First-principles data

Formula & Case & Theory & Remark & Result \\
\hline
Si-O bond breaking by H2O, with assistance from H$_{2}$SO$_{4}$, in the water-solvated Si(OH)$_{3}$-OSi(OH)$_{3}$ cluster model of SiO$_{2}$ & 3 more waters included explicitly, 1 mol dm⁻³ etchant with its components already associated, proceeds associatively, not by the lowest path found & LC-ωPBE-D3(BJ)/SMD//B3LYP-D4 & this method missed its lab check & Gibbs energy barrier at 25 °C (largest rise from the reactants or any minimum reached first) 77.4 kJ/mol \\
amorphous Al2O3 with 7.2 OH per nm² & reaction SiMe2(NMe2)2 → SiMe2(NMe2)* + NMe2* (SiMe2(NMe2)2 = bis(dimethylamino)dimethylsilane), 1.11 nm² cell, gas at 10 Pa & transition-state theory on rev-vdW-DF2//r2SCAN+rVV10 & this method missed its lab check on sticking probabilities; one patch of a glass that a learned potential made; other bonds change too; the saddle covers only part of the step; the slab has a lower form; with estimated vibrations & log10 of the rate constant of the reaction from the adsorbed state in s⁻¹ (250 °C) -4.6 \\
GaN(0001) with H background coverage around the reaction site & reaction NH3(g) + C2H5* → NH2* + C2H6(g) (exchange with a surface group; the molecule's H atom bonds to the surface group's C atom, and the rest of the molecule stays on the surface) at a surface Ga atom, H-covered to 0.75 monolayer, next to an H-covered Ga, 1.05 nm² periodic surface cell & ωB97M-V//r2SCAN+rVV10 & not checked against measurements & adsorption energy before reaction (negative if bound) -1.94 eV; reaction energy (from the separated reactants to the separated products) -0.58 eV; reaction energy (from the separated reactants to the adsorbed products, before desorption) -1.10 eV; desorption energy of the gaseous product 0.53 eV \\
Si(100)-2×1 saturated with one NH$_{2}$ and one H per dimer (NH$_{2}$ groups aligned on one side of the row) & band of the Mo-Cl stretch of Cl bonded to Mo (mixed with the wag of NH2 bonded to Si; 2 modes per cell) at the reacting site after the step N-H* + MoO2Cl2 → N-MoO2Cl* + HCl, cell covering 1.2 square nanometres & r2SCAN+rVV10 & the product may have lower forms & mean length of the stretching bonds 2.282 Å; Cartesian force constant between the bond's two atoms (along the bond) 14.8 eV/Å²; share of the named motion in the band 35 % \\
bare Mo(110) & reaction Mo(cht)(CO)3 → Mo(cht)(CO)3* (between the inhibitors; Mo(cht)(CO)3 = tricarbonyl(cycloheptatriene)molybdenum) at a full inhibitor layer of trimethoxy(propyl)silane (bound by Si(nPr)(OMe)3 → SiC5H13O2* + CH2O* + ½ H2; 2.0 per nm²), 1.54 nm² cell & rev-vdW-DF2//r2SCAN+rVV10 & not checked against measurements; the inhibitors move aside, over an unknown barrier; the top may be a constrained point on the way into the layer & transition-state energy (relative to the separated reactants) 0.49 eV; activation barrier (from the adsorbed state) 1.14 eV \\
anatase TiO2 with 2 Al for Ti and 2 interstitial Li in 8 formula units & lowest arrangement found, stress-free, space group P-4m2, the ideal anatase cell's axes a ≤ b, single domain at 0 K and fixed strain & r2SCAN+rVV10 with PBEsol's Born charges and ε∞ & this method missed its lab check & mean static permittivity 64.7; static permittivity along a 84.5; static permittivity along b 84.5; static permittivity along c 25.0 \\
amorphous HfO$_{2}$ capacitor with TiN(001) electrodes and 5.2 excess O atoms per nm² & O atom (bonded to 3 Hf at 2.03 to 2.16 Å; 2.2 Å from the defect's centre; 4.1 Å into the amorphous HfO2 from the electrode's outer plane) at an O vacancy (4.2 Å into the amorphous HfO2 from the electrode's outer plane) in a stack & PBEsol ΔSCF on r2SCAN geometries & atoms' shifts narrowly missed their lab check; one small model of the interface; the stack has a lower, rebuilt form; includes a wider rearrangement of the stack & core-level O 1s binding-energy shift (relative to the same atom without the defect) 0.86 eV; initial-state part of the O 1s shift (relative to the same atom without the defect) 0.85 eV; final-state (screening) part of the O 1s shift (relative to the same atom without the defect) 0.01 eV \\
a-InGaZnO$_{4}$ obtained at a quenching rate of 270 K ps⁻¹ & Zn atom (bonded to 4 O; 3.90 Å from the defect) at an O vacancy (charge 0; the missing O was bonded to 2 In and 1 Zn; nearest metals Zn at 1.7 Å, In at 1.9 Å, In at 2.4 Å, Zn at 2.9 Å and Zn at 3.1 Å) & HSE06 on r2SCAN geometries & such values missed their lab check; a learned potential made the glass & quadrupole coupling C_Q of ⁶⁷Zn -28.4 MHz \\